[r²SCAN] SrAl2Sn2 (I4/mmm, no. 139): R(450 nm) = 62 %, R(550 nm) = 60 %, R(633 nm) = 52 %, R(650 nm) = 51 %
[r²SCAN] Zr2AsP (R3m, no. 160): R(450 nm) = 44 %, R(550 nm) = 50 %, R(633 nm) = 50 %, R(650 nm) = 50 %
[r2SCAN+rVV10] BaSrSn2Sb (Imm2): R(450 nm) = 37 %, R(550 nm) = 39 %, R(633 nm) = 40 %, R(650 nm) = 40 %
[r²SCAN] Y4Ni2InGe4 (C2/m, no. 12): R(450 nm) = 47 %, R(550 nm) = 51 %, R(633 nm) = 51 %, R(650 nm) = 51 %
[r²SCAN] Sr2Au4In5 (Immm, no. 71): R(450 nm) = 70 %, R(550 nm) = 71 %, R(633 nm) = 71 %, R(650 nm) = 71 %
[r²SCAN] Pd2Au3Bi2 (P-1, no. 2): R(450 nm) = 57 %, R(550 nm) = 61 %, R(633 nm) = 61 %, R(650 nm) = 61 %
[r²SCAN] Sc6GeS4 (Cmcm, no. 63): R(450 nm) = 38 %, R(550 nm) = 36 %, R(633 nm) = 54 %, R(650 nm) = 56 %
[r²SCAN] CoInSn3 (C2/m, no. 12): R(450 nm) = 68 %, R(550 nm) = 68 %, R(633 nm) = 67 %, R(650 nm) = 67 %
[r²SCAN] uranium tetraboride (P4/mbm, no. 127): R(450 nm) = 40 %, R(550 nm) = 45 %, R(633 nm) = 51 %, R(650 nm) = 51 %
[r²SCAN] Ca2Ag3GaAl4 (P-4m2): R(450 nm) = 51 %, R(550 nm) = 61 %, R(633 nm) = 58 %, R(650 nm) = 58 %
[r²SCAN] indium metal (R-3m, no. 166): R(450 nm) = 81 %, R(550 nm) = 85 %, R(633 nm) = 75 %, R(650 nm) = 74 %
[r²SCAN] Mg4Zn (I4/m, no. 87): R(450 nm) = 91 %, R(550 nm) = 92 %, R(633 nm) = 91 %, R(650 nm) = 91 %
[r²SCAN] Cu7GaAl4 (P-1, no. 2): R(450 nm) = 65 %, R(550 nm) = 62 %, R(633 nm) = 59 %, R(650 nm) = 59 %
[r²SCAN] Ca2Zn7Ga (P-4m2): R(450 nm) = 61 %, R(550 nm) = 74 %, R(633 nm) = 71 %, R(650 nm) = 72 %
[r²SCAN] Zr2NbAu (P4/mmm, no. 123): R(450 nm) = 52 %, R(550 nm) = 56 %, R(633 nm) = 59 %, R(650 nm) = 60 %
[r²SCAN] LiTiTe2 (P-3m1, no. 164): R(450 nm) = 31 %, R(550 nm) = 34 %, R(633 nm) = 32 %, R(650 nm) = 32 %